Q: What does RPBE//rev-vdW-DF2 give for the reaction chain-C6* → CCCCC* + C* on Ru(0001) (chain-C6: a chain of bare carbon atoms) (remark: not checked against measurements)?
A: The reaction energy (each species adsorbed separately) is -0.52 eV.